r2SCAN with independent particles and HSE06's gap, where absorption reaches 1 per μm run on Cs2Hg3Te4 (space group Pbcn), gap: HSE06, wavelength: 589, thickness: 500 finished: photon energy at which absorption reaches 1 per μm = 1.93 eV